* MnNi5P (space group P4/mmm): PET-OMat-S (machine-learned potential) shear modulus (Hill average) 80.98 GPa, Young's modulus (Hill average) 211.1 GPa, elastic constant C11 259.9 GPa, elastic constant C12 142.3 GPa, elastic constant C13 138.7 GPa, elastic constant C33 252.6 GPa
* Ta3Ga2 (space group P4/mbm): PET-OMAD-S (machine-learned potential) elastic constant C44 126.0 GPa, Poisson's ratio (Hill average) 0.266, longitudinal speed of sound in a polycrystal 4.790 km/s, transverse speed of sound in a polycrystal 2.706 km/s, elastic Debye temperature 354.1 K
* 2H-SZn, [1-100] axis strained uniaxially by -3%: DFT-LDA calculated band gap 1.87 eV [experiment: unstrained SZn (2H, P63mc): band gap 3.91 eV (2 K, gap at Gamma)]
* CuIn3Sr (space group I4mm): r2SCAN+SOC energy of formation -0.39 eV per atom